Computed values

Formula	Case	Method	Remark	ETS − E(separately adsorbed products) [eV]
Ru(PF3)5(ads) → Ru(PF3)4(ads) + PF3(ads) on O-covered Ru(0001), initial O coverage 7.5 atoms nm⁻²	1.59 nm² cell	rev-vdW-DF2	this method missed its lab check on clean surfaces' barriers; an adsorbed state may be short-lived	2.26